Simulation summary

The (3 3 1) facet of half-Heusler RuTaSb was studied in r²SCAN (remark: may be polar), where its surface energy equals 2.2 J/m².

Within r2SCAN, of the electrons alone, at long wavelengths, monoclinic LuP3O9 (lutetium metaphosphate) [Cc] is found to have a birefringence of 0.022 and a refractive index of 1.572.